Computed values

r2SCAN meta-GGA predicts that tetragonal ordered SrPd2As1.5P0.5 in P-4m2, #115 has an elastic stiffness C11 of 139 GPa, an elastic stiffness C12 of 65.4 GPa, an elastic stiffness C13 of 80.4 GPa, an elastic stiffness C33 of 151 GPa, an elastic stiffness C44 of 34.2 GPa and an elastic stiffness C66 of 24.5 GPa.

r²SCAN+rVV10 predicts that CdI2-type hafnium(IV) telluride has an elastic stiffness C11 of 83.7 GPa, an elastic stiffness C12 of 16.1 GPa, an elastic stiffness C13 of 9.0 GPa, an elastic stiffness C33 of 35.8 GPa, an elastic stiffness C44 of 13.5 GPa and an elastic stiffness C14 of -3.9 GPa.

r2SCAN meta-GGA gives tetragonal Mg2SnTi in P4/mmm, #123 an elastic stiffness C11 of 120 GPa, an elastic stiffness C12 of 52.7 GPa, an elastic stiffness C13 of 33.4 GPa, an elastic stiffness C33 of 127 GPa, an elastic stiffness C44 of 58.0 GPa and an elastic stiffness C66 of 69.5 GPa.

r2SCAN meta-GGA gives rhombohedral Ag2InRhSc4 in R-3m, #166 an elastic stiffness C11 of 141 GPa, an elastic stiffness C12 of 82.7 GPa, an elastic stiffness C13 of 57.4 GPa, an elastic stiffness C33 of 177 GPa, an elastic stiffness C44 of 32.4 GPa and an elastic stiffness C14 of -5.9 GPa.

r2SCAN meta-GGA gives Sc2Ir5SnSi2 in P4/mbm an elastic stiffness C11 of 338 GPa, an elastic stiffness C12 of 139 GPa, an elastic stiffness C13 of 149 GPa, an elastic stiffness C33 of 406 GPa, an elastic stiffness C44 of 108 GPa and an elastic stiffness C66 of 126 GPa.

r2SCAN meta-GGA predicts that monoclinic AsMgPSi in Cc, #9 has an elastic stiffness C44 of 51.9 GPa, an elastic stiffness C55 of 51.9 GPa, an elastic stiffness C66 of 34.0 GPa, an elastic stiffness C15 of -0.1 GPa, an elastic stiffness C25 of -0.1 GPa and an elastic stiffness C35 of -1.2 GPa.

r²SCAN+U predicts that MgMn2V4O12 in C2 has an elastic stiffness C11 of 139 GPa, an elastic stiffness C12 of 70.6 GPa, an elastic stiffness C13 of 77.1 GPa, an elastic stiffness C22 of 98.7 GPa, an elastic stiffness C23 of 61.1 GPa and an elastic stiffness C33 of 110 GPa.

r2SCAN meta-GGA gives triclinic Ag9BS6 in P1, #1 an elastic stiffness C11 of 74.7 GPa, an elastic stiffness C12 of 47.2 GPa, an elastic stiffness C13 of 44.5 GPa, an elastic stiffness C22 of 86.5 GPa, an elastic stiffness C23 of 48.5 GPa and an elastic stiffness C33 of 75.9 GPa.